Compound, Space group, Functional, Result
cubic manganese tin carbide (Mn3SnC), Pm-3m, DFT-r2SCAN, DOS(E_F) (with SOC) 0.76 per eV per atom
rhombohedral barium ruthenium iridium oxide (Ba2RuIrO6), R-3m, DFT-r2SCAN, first-order pressure coefficient of the electronic gap -32.3 meV/GPa; calculated V(dE_g/dV) 3.86 eV; calculated volume deformation potential of the minimum direct band gap 0.73 eV; d ln M/d ln V 1.19; bulk modulus 119 GPa
Cr(SeO3)F, P-1, r²SCAN+U, occupation n_2p per F atom 5.6; band center ε_2p − E_VBM of occupied F states -4.48 eV
rhombohedral CaNi(CO3)2, R-3, GW (G₀W₀@r²SCAN), calculated direct gap E_g^dir 5.91 eV; calculated E_g (with SOC) 5.84 eV; abs(E_VBM↑ − E_VBM↓) 0.27 eV; CBM splitting between the two spin channels 1.17 eV; VBM quasiparticle weight Z 0.71; quasiparticle weight at the conduction band minimum 0.71
orthorhombic lanthanum magnesium manganese nitride (LaMg2MnN4), Pmn21, DFT-r2SCAN, bulk modulus K 123 GPa
monoclinic Y-Sc-Rh compound Y2Sc3Rh2, C2/m, DFT-r2SCAN, magnetic moment per atom 0.13 μ_B/atom
monoclinic La-Ag-Au compound La4Ag2Au5, P2/m, DFT-r2SCAN, real part of the dielectric function at 633 nm -7.2; imaginary part of the dielectric function at 633 nm 11
rhombohedral Mg-Ag-In compound Mg2Ag4In3, R-3m, DFT-r2SCAN, L* 85; CIE a* 0.00; b* value -4; C*_ab 4